Computed values

## TiOF (space group Pmn2$_1$, no. 31)
r²SCAN results
formation enthalpy: -3.35 eV per atom

## Li$_3$Lu$_2$Te$_4$ (space group R$\bar{3}$m, no. 166)
r²SCAN+rVV10 results
calculated electronic band gap: 0.00 eV

## LaPtGa3 (space group I4mm)
GGA-PBEsol results
logarithmic average phonon frequency ω$_{log}$: 11.0 meV
London magnetic penetration depth of the defect-free crystal: 54 nm
superconducting coherence length in the clean limit: 644 nm
λ × mean-squared phonon energy: 94 meV²

## KGeTaS5 (space group P1)
r²SCAN+rVV10 results
total magnetic moment per atom: 0.00 μB/atom

## alpha-V2O5 (space group Pmmn)
r²SCAN+rVV10 results
static k value: 18.1
measured: static permittivity = 13.84

## ScHfP$_2$ (space group R$\bar{3}$m, no. 166)
r²SCAN results
r2SCAN resistivity of a square wire of width 8 nm at room temperature: 33.8 μΩ-cm

## Ba$_2$Mo$_3$Sb$_3$ (space group P$\bar{6}$m2, no. 187)
r²SCAN+rVV10 results
mean atomic volume: 27.8 Å³/atom

## Zr$_5$BP$_3$ (space group P6$_3$/mcm, no. 193)
a learned potential, at 300 K with vibrations, on a structure that the potential relaxed and DFT didn't results
finite-temperature volume V at room temperature (MLIP, vibrations included): 16.25 Å³/atom

## RhCuH (space group P4/mmm)
linear response in PBEsol results
total EPC strength: 0.34

## LaRh5Pd2In9 (space group Amm2)
r²SCAN results
mean atomic volume: 19.2 Å³/atom

## CaMnAsH (space group R$\bar{3}$m, no. 166)
r²SCAN results
splitting between the top two valence bands at the VBM: 0.00 eV
minimum CB to CB+1 separation ΔE$_{min}$ around the CBM: 0.25 eV
minimum VB1–VB2 splitting over states near the VBM: 0.00 eV

## LaMg$_2$As$_2$ (space group P$\bar{3}$m1, no. 164)
phonons alone in PBEsol, at 300 K results
electron mean free path λ (300 K): 5.6 nm

## Nb$_6$PdHg (space group Pm$\bar{3}$, no. 200), wavelength: 633, thickness: 10
r²SCAN, for the best-conducting or the mean polarisation results
lowest plasmon energy ħω_p (highest-conductivity or averaged polarization): 20.44 eV

## LaSi$_2$ (space group P6/mmm, no. 191)
r²SCAN results
density: 4.98 g/cm³
decomposition energy (negative if stable): 33 meV/atom
cohesive energy E$_c$: 5.09 eV per atom
total DOS at the Fermi energy: 0.69 per eV per atom
measured: LaSi2 (tetragonal, ThSi2 type, I41/amd): density = 5 g/cm³

## chalcopyrite MgGeP$_2$
r²SCAN results
mean atomic volume: 22.1 Å³/atom

## YbGaAl (space group P$\bar{3}$m1, no. 164)
phonons alone in r²SCAN, at 300 K results
electronic mean free path ℓ at room temperature calculated with r²SCAN: 23.3 nm